1. amorphous InGaZnO4 of low density (4.75 g/cm³), O atom (neighbours Ga at 1.79 Å (which has 4 O), Ga at 1.80 Å (3 O); 2.81 Å from the defect) at an O vacancy holding one H (charge -1; as H on metal; the missing O was bonded to 2 In, 1 Ga and 1 Zn; nearest metals Ga at 1.7 Å, Zn at 2.6 Å, In at 2.6 Å, In at 3.0 Å and Zn at 3.4 Å): r2SCAN ΔSCF (remark: not checked against measurements; a learned potential made the glass; it may ionize in a larger cell; metals trap two of the electrons, and in HSE06 such forms are almost never as stable as charge +1; includes a lasting rearrangement of the glass; without the cell's charged background, about 0.2 eV higher per unit of positive charge) O 1s core-level binding energy shift relative to the O average in the defect-free film -0.62 eV
2. rutile SnO2 in P42/mnm, interstitial Ru: r2SCAN with HSE06 band edges (remark: a lower state may be missing; a further charge may be stable) highest stable defect charge state 4 e, lowest charge state that is stable 1 e
3. hydroxylated α-cristobalite SiO₂(101) (single silanols, 4.9 OH/nm²), reaction O-H* + SiH2I2 → O-SiHI2* + H2 (first ligand exchange), 1.63 nm² cell: r2SCAN+rVV10 (remark: not checked against measurements) E(pre-reaction complex) − E(surface) − E(gas-phase reactant) -0.53 eV, overall reaction energy ΔE (isolated reactants → isolated products) -1.25 eV, relative energy of the adsorbed product state before desorption (separated reactants = 0) -1.30 eV, desorption energy of the gas-phase product 0.05 eV
4. gas-phase reaction SnF(OH)3 → SnF(OH)2 + OH: a collision-limit estimate on ωB97M-V//PBE0-D3(BJ) (remark: not checked against measurements) upper limit of log10 k∞ (k∞ in s⁻¹) at 200 °C -22.4, upper limit of log10 k∞ (k∞ in s⁻¹) at 300 °C -15.5, upper limit of log10 k∞ (k∞ in s⁻¹) at 400 °C -10.6
5. Si₀.₅Ge₀.₅(100) with OH and H coadsorbed at the Si and Ge sites, respectively, of every dimer, on alternate sides of the row, O atom (in Cl2HMoO2; bonded to Mo, and to Si and Ge of the surface) of reacted MoO2Cl2 (split into Cl2MoO (on Ge and H) and O (on Ge and Si)), coverage 0.82 per nm²: r2SCAN ΔSCF on r2SCAN+rVV10 geometries (remark: not checked against measurements; one random arrangement of the alloy; other products may be lower) chemical shift ΔEb of the oxygen 1s binding energy relative to oxygen bonded to molybdenum in MoO₂Cl₂ vapour -2.68 eV, initial-state O 1s chemical shift referenced to Mo-bonded O in the free MoO₂Cl₂ molecule -0.98 eV, final-state component ΔE_final of the O 1s shift from O bonded to Mo in MoO₂Cl₂ gas -1.70 eV
6. tricopper phosphide in P3̄m1, r2SCAN structure: DFT-r2SCAN (remark: the lattice has imaginary phonons at 295 K in one or more functionals) average Fermi velocity 7.23 ×10⁵ m/s
7. α-aluminum(III) oxide, (Si_Al + Si_Al) complex, charge -2, atom: Si with 3 O at 1.89 Å, 1 Si at 2.17 Å and 1 Al at 2.45 Å, part of the defect: r2SCAN ΔSCF (remark: such values missed their lab check; the frozen core may make Si's shifts 10 to 20% too large) Si 2p core-level binding energy shift relative to substitutional Si on the Al site in charge state +1 -5.35 eV, initial-state Si 2p binding-energy shift with respect to the Si_Al defect with charge +1 -5.01 eV, final-state screening term in ΔEB(Si 2p) relative to Si_Al(q = +1) -0.34 eV
8. surface decomposition of CH₃C(C)CH₃* to CH₃C(C)CH₂* + H* on the Al termination of Al₃Ti(110): RPBE//rev-vdW-DF2 (remark: not checked against measurements) reaction energy at infinite separation of the adsorbed species 0.51 eV